| formula | space group | system | method | excitation energy of the lowest bright exciton (using the HSE06 band gap) [eV] |
|---|---|---|---|---|
| Ge3I4Br2 | Fdd2, orthorhombic | gap: HSE06 | the Bethe-Salpeter equation (on r2SCAN's bands, from HSE06's gap) | 2.62 |